Calculated properties

Task: estimate the B3LYP-D4/C-PCM result for the first transition state in the aqueous cleavage of the Ge-Ge bond of Ge(GeH3)(OH)2-GeH3 (a cluster model of germanium) by OH⁻ (1 further explicit water, etchant at 1 mol/L, associative path; at this point: Ge-O forms and H transfer).
Answer: internuclear distance of the scissile Ge–Ge bond to the leaving group 2.443 Å, unsigned wavenumber of the imaginary mode 496 1/cm, Ge-O distance (forming bond) 2.843 Å and forming bond–leaving group bond angle 77 deg